Crystal & Space group & Case & Functional & Remark & Substitution energy [eV] \\
\hline
L12 Fe$_3$Ga & - & indium substitutional on gallium, 1 in 8 & r2SCAN+rVV10 & - & 1.27 \\
Pd$_{12}$AuSn$_3$ & P4/mmm & platinum substitutional on palladium (site 2 of 5), 1 in 24 & PBEsol & - & 0.14 \\
NbMoRuC & P$\bar{6}$m2 & tantalum substitutional on niobium, 1 in 8 & LDA & doubtful: it includes the strain energy of another functional's geometry & -0.24 \\
MgZrRhZn & F-43m & Ca substituting for Mg, 1 in 8 & PET-OMat-S (machine-learned potential) & - & 0.83 \\
Cd3Zn4Se7 & R3 & Cu substituting for Cd, 1 in 6 & r2SCAN & - & 1.69 \\
CdAl2SnO6 & P-3m1 & In substituting for Cd, 1 in 4 & PET-OMat-S (machine-learned potential) & doubtful: it relaxed to a cell whose proportions differ from the given one's by over 8% & -1.95 \\
La$_2$Ir$_3$CuP$_4$ & C222 & silver substitutional on iridium (4-fold site), 1 in 9 & r2SCAN & - & 0.30 \\
Nb8C3N5 & Amm2 & B substituting for C (site 2 of 3), 1 in 6 & r2SCAN & - & 1.43 \\
cobalt distannide & I4/mcm & platinum substitutional on tin, 1 in 16 & r2SCAN+SOC & - & 0.09 \\
Ba2PtPd3Ga4 & C222 & Zn substituting for Pd (5-fold site), 1 in 9 & r2SCAN & doubtful: it includes the strain energy of another functional's geometry & 0.92 \\
Co$_2$ZrSi$_2$ & I4/mmm & gallium substitutional on zirconium, 1 in 5 & PBEsol & - & 4.12 \\
Fe$_3$Co$_5$ & P4mm & nickel substitutional on cobalt (site 1 of 5), 1 in 20 & r2SCAN & - & 0.27 \\